Calculated properties

zincite (ZnO), defect pair of an Ag dopant on a Zn site and a N dopant on an O site (Ag_{Zn}–N_{O}), charge +2, C1 but nearly Cs symmetry
functional: RPBE at r2SCAN's lattice
bond length r(N–O) in the defect centre: 1.258 Å

monoclinic HfO2, defect pair of a N dopant on an O site and a Sn dopant on a Hf site (N_{O}–Sn_{Hf}), charge +2, at a 3-fold site of O, C1 symmetry
functional: RPBE at r2SCAN's lattice
bond length r(N–O) in the defect centre: 1.408 Å